Calculated properties

At the RPBE on rescaled rev-vdW-DF2 geometries level, one O dopant at a first-layer W lattice site of the W(100) slab (O relaxes off the site) (remark: the same calculation in rev-vdW-DF2 missed its lab check on pure metals; metastable, as the impurity lies lower away from the site) shows a ΔE for host + H2O(g) → host with O replacing one W + H2(g) + W(s) of -0.46 eV and a solute segregation energy (zero at the corresponding site 4.6 Å deep, negative where this site is more stable) of -4.25 eV.

According to RPBE on rescaled rev-vdW-DF2 geometries, Mo in place of one Si atom 0.5 Å below the Si-terminated tetragonal MoSi2(112) surface (remark: the same calculation in rev-vdW-DF2 missed its lab check on pure metals; metastable, as a structure with a displaced host atom lies lower) has an E_sub (Mo replacing Si, solid Mo and Si as references) of 1.65 eV and a solute segregation energy (zero at the corresponding site 4.4 Å deep, negative where this site is more stable) of -0.53 eV.

According to rev-vdW-DF2, one Ge dopant at a first-layer Ir lattice site of the Ir(111) slab (remark: this method missed its lab check on pure metals) has an E_sub (Ge replacing Ir, solid Ge and Ir as references) of -0.84 eV and a solute segregation energy (zero at the corresponding site 4.4 Å deep, negative where this site is more stable) of -1.47 eV.

According to RPBE on rescaled rev-vdW-DF2 geometries, substitutional Ga at the Co site 0.1 Å below the Co/Si-terminated CoSi(100) surface (remark: the same calculation in rev-vdW-DF2 missed its lab check on pure metals; the clean slab may be magnetic) has an incorporation energy of Ga in place of Co (Ga supplied by gaseous GaH3 minus 3/2 H2, removed atom added to the ferromagnetic Co crystal) of -0.76 eV.

At the r²SCAN+rVV10 on rescaled rev-vdW-DF2 geometries level, a single Ga dopant replacing a host atom 5.2 Å under the Mo(111) surface (remark: the same calculation in rev-vdW-DF2 missed its lab check on pure metals) shows an E_subst for Ga replacing Mo, with μ(Ga) = E(GaH3, gas) − (3/2)E(H2, gas) and μ(Mo) = E(solid Mo) per atom of -1.26 eV.

According to RPBE on rescaled rev-vdW-DF2 geometries, H-substituted tetragonal WSi2(112) (Si-terminated, one Si → H, site depth 4.4 Å) (H sits at the side of the vacancy, whose formation is included) (remark: the same calculation in rev-vdW-DF2 missed its lab check on pure metals) has a substitution energy (H taken from gaseous ½ H2, Si returned to solid Si) of 2.26 eV.

At the rev-vdW-DF2 level, a single Ge-for-Ta substitution 4.0 Å under the terminating Al plane of Al3Ta(110) (Ge relaxes off the site) (remark: this method missed its lab check on pure metals) shows an E_sub (Ge replacing Ta, solid Ge and Ta as references) of 2.19 eV.

According to r²SCAN+rVV10 on rescaled rev-vdW-DF2 geometries, a single Ag-for-Ta substitution 3.3 Å under the terminating Si plane of TaSi2(10-12) (remark: the same calculation in rev-vdW-DF2 missed its lab check on pure metals) has an E_sub (Ag replacing Ta, solid Ag and Ta as references) of 3.61 eV and a solute segregation energy (zero at the corresponding site 4.2 Å deep, negative where this site is more stable) of -0.46 eV.

According to RPBE on rescaled rev-vdW-DF2 geometries, substitutional As at the Si site 5.0 Å below the Ni/Si-terminated NiSi(010) surface (axes b < a < c) (remark: the same calculation in rev-vdW-DF2 missed its lab check on pure metals) has an E_subst for As replacing Si, with μ(As) = E(AsH3, gas) − (3/2)E(H2, gas) and μ(Si) = E(solid Si) per atom of 0.37 eV.

At the BEEF-vdW on rescaled rev-vdW-DF2 geometries level, a single O dopant replacing a host atom 2.2 Å under the Ti(0001) surface (O relaxes off the site) (remark: the same calculation in rev-vdW-DF2 missed its lab check on pure metals; magnetic, but relaxed without spin; a whole plane shifted sideways, so it may depend on the slab's size; metastable, as a structure with a displaced host atom lies over 1 eV lower) shows a ΔE for host + H2O(g) → host with O replacing one Ti + H2(g) + Ti(s) of -0.93 eV and a solute segregation energy (zero at the corresponding site 4.5 Å deep, negative where this site is more stable) of 0.10 eV.

According to rev-vdW-DF2, S in place of one Ni atom in the top plane of the ferromagnetic Ni(111) surface (remark: this method missed its lab check on pure metals) has a ΔE_subst with H2S(g) → S + H2(g) as the S source and ferromagnetic Ni(s) as the Ni sink of -1.18 eV and a solute segregation energy (zero at the corresponding site 4.0 Å deep, negative where this site is more stable) of -1.47 eV.

According to r²SCAN+rVV10 on rescaled rev-vdW-DF2 geometries, substitutional As at the Si site 0.7 Å below the Si/Ti-terminated TiSi(210) surface (axes b < c < a) (remark: the same calculation in rev-vdW-DF2 missed its lab check on pure metals) has an E_subst for As replacing Si, with μ(As) = E(AsH3, gas) − (3/2)E(H2, gas) and μ(Si) = E(solid Si) per atom of -1.01 eV and a solute segregation energy (zero at the corresponding site 5.0 Å deep, negative where this site is more stable) of -0.58 eV.

According to r²SCAN+rVV10 on rescaled rev-vdW-DF2 geometries, S in place of one Pd atom 2.3 Å below the Pd(111) surface (S relaxes off the site) (remark: the same calculation in rev-vdW-DF2 missed its lab check on pure metals) has a ΔE for host + H2S(g) → host with S replacing one Pd + H2(g) + Pd(s) of -0.24 eV and a solute segregation energy (zero at the corresponding site 4.5 Å deep, negative where this site is more stable) of -0.23 eV.

According to BEEF-vdW on rescaled rev-vdW-DF2 geometries, a single Al dopant replacing a host atom 4.6 Å under the Nb(110) surface (remark: the same calculation in rev-vdW-DF2 missed its lab check on pure metals) has an E_sub (Al replacing Nb, solid Al and Nb as references) of -0.70 eV.

At the r²SCAN level, substitutional Pt on the Ta site in amorphous Ta36Si14N50 (mean over sites) (remark: not checked against measurements; a learned potential made the glass; the glass settled further at some sites; only 1 site gave a value) shows a formation energy of the substitutional atom, bulk Pt and Ta references of 1.36 eV.

According to BEEF-vdW on rescaled rev-vdW-DF2 geometries, W in place of one Si atom 5.4 Å below the Si-terminated C49-TiSi2(021) surface (axes a < c < b) (remark: the same calculation in rev-vdW-DF2 missed its lab check on pure metals; the real surface would probably be partly covered by its own adatoms) has an E_sub (W replacing Si, solid W and Si as references) of 1.91 eV.

At the RPBE on r²SCAN geometries level, substitutional In on the W site in amorphous WN (mean over sites) (remark: not checked against measurements; a learned potential made the glass) shows a formation energy of the substitutional atom, bulk In and W references of 2.20 eV.

At the BEEF-vdW on rescaled rev-vdW-DF2 geometries level, Ge_Si in RhSi(011) (MnP type, Si termination, depth 4.2 Å) (axes b < a < c) (remark: the same calculation in rev-vdW-DF2 missed its lab check on pure metals) shows an E_sub (Ge replacing Si, solid Ge and Si as references) of 0.66 eV.

According to rev-vdW-DF2, a single Al dopant replacing a host atom 1.2 Å under the Rh(110) surface (remark: this method missed its lab check on pure metals) has an E_sub (Al replacing Rh, solid Al and Rh as references) of -2.09 eV.

According to r²SCAN+rVV10 on rescaled rev-vdW-DF2 geometries, a single Mg dopant replacing a host atom 4.6 Å under the Ta(110) surface (remark: the same calculation in rev-vdW-DF2 missed its lab check on pure metals) has an E_sub (Mg replacing Ta, solid Mg and Ta as references) of 1.09 eV.

At the BEEF-vdW on rescaled rev-vdW-DF2 geometries level, Sn in place of one Al atom 2.2 Å below the Al/Ir-terminated IrAl(110) surface (remark: the same calculation in rev-vdW-DF2 missed its lab check on pure metals) shows a Sn-for-Al substitution energy vs. α-Sn(s) and Al(s) of 2.52 eV and a solute segregation energy (zero at the corresponding site 4.4 Å deep, negative where this site is more stable) of -0.37 eV.

According to RPBE on rescaled rev-vdW-DF2 geometries, the Si-terminated IrSi(011) slab with Pt substituted at one Si site 4.5 Å below the surface (axes b < a < c) (remark: the same calculation in rev-vdW-DF2 missed its lab check on pure metals; a whole plane shifted sideways, so it may depend on the slab's size) has an E_sub (Pt replacing Si, solid Pt and Si as references) of 2.90 eV.

According to rev-vdW-DF2, substitutional Pt at the Ru site 4.2 Å below the Al/Ru-terminated RuAl(110) surface (remark: this method missed its lab check on pure metals) has an E_sub (Pt replacing Ru, solid Pt and Ru as references) of -1.33 eV.

According to r²SCAN+rVV10 on rescaled rev-vdW-DF2 geometries, a single S dopant replacing a host atom 3.0 Å under the Ru(10-10) surface (remark: the same calculation in rev-vdW-DF2 missed its lab check on pure metals) has a ΔE for host + H2S(g) → host with S replacing one Ru + H2(g) + Ru(s) of 2.11 eV and a solute segregation energy (zero at the corresponding site 4.6 Å deep, negative where this site is more stable) of -0.01 eV.

At the RPBE on rescaled rev-vdW-DF2 geometries level, substitutional Ge at the Al site 2.1 Å below the Al/Co-terminated CoAl(110) surface (remark: the same calculation in rev-vdW-DF2 missed its lab check on pure metals) shows an E_sub (Ge replacing Al, solid Ge and Al as references) of 0.66 eV and a solute segregation energy (zero at the corresponding site 4.1 Å deep, negative where this site is more stable) of -0.22 eV.

According to RPBE on r²SCAN geometries, substitutional Si on the Ta site in amorphous Ta2N (mean over sites) (remark: not checked against measurements; a learned potential made the glass) has a formation energy of the substitutional atom, bulk Si and Ta references of 1.11 eV.

According to r²SCAN, substitutional Mo on the Ru site in amorphous Ru46W28N26 (mean over sites) (remark: not checked against measurements; a learned potential made the glass; only 2 sites gave a value) has a formation energy of the substitutional atom, bulk Mo and Ru references of -0.53 eV.

At the BEEF-vdW on rescaled rev-vdW-DF2 geometries level, Sb in place of one Sc atom 2.6 Å below the Al/Sc-terminated Al3Sc(111) surface (Sb relaxes off the site) (remark: the same calculation in rev-vdW-DF2 missed its lab check on pure metals) shows an E_subst for Sb replacing Sc, with μ(Sb) = E(SbH3, gas) − (3/2)E(H2, gas) and μ(Sc) = E(solid Sc) per atom of 1.42 eV and a solute segregation energy (zero at the corresponding site 4.9 Å deep, negative where this site is more stable) of -1.05 eV.

According to r²SCAN+rVV10 on rescaled rev-vdW-DF2 geometries, a single Ge-for-Ni substitution 1.4 Å under the terminating Al plane of NiAl(100) (remark: the same calculation in rev-vdW-DF2 missed its lab check on pure metals; the clean slab may be magnetic; metastable, as the impurity lies over 1 eV lower away from the site) has a formation energy of substitutional Ge on the Ni site, referenced to solid Ge and ferromagnetic solid Ni of 2.48 eV.

According to RPBE on rescaled rev-vdW-DF2 geometries, one As dopant at a first-layer Cu lattice site of the Cu(111) slab (remark: the same calculation in rev-vdW-DF2 missed its lab check on pure metals) has an E_subst for As replacing Cu, with μ(As) = E(AsH3, gas) − (3/2)E(H2, gas) and μ(Cu) = E(solid Cu) per atom of -1.09 eV and a solute segregation energy (zero at the corresponding site 4.1 Å deep, negative where this site is more stable) of -0.99 eV.

According to rev-vdW-DF2, Cl in place of one Si atom 3.1 Å below the Ni-terminated δ-Ni2Si(100) surface (axes b < a < c) (remark: this method missed its lab check on pure metals; the clean slab may be magnetic) has a Cl-for-Si substitutional energy with μ(Cl) = E(HCl, gas) − ½E(H2, gas) and μ(Si) = E(solid Si) per atom of 4.13 eV.

At the BEEF-vdW on rescaled rev-vdW-DF2 geometries level, a ferromagnetic Co(0001) slab with one Ni-for-Co substitution 1.9 Å below the surface (remark: the same calculation in rev-vdW-DF2 missed its lab check on pure metals) shows a substitution energy (Ni taken from ferromagnetic solid Ni, Co returned to ferromagnetic solid Co) of 0.03 eV and a solute segregation energy (zero at the corresponding site 4.0 Å deep, negative where this site is more stable) of 0.06 eV.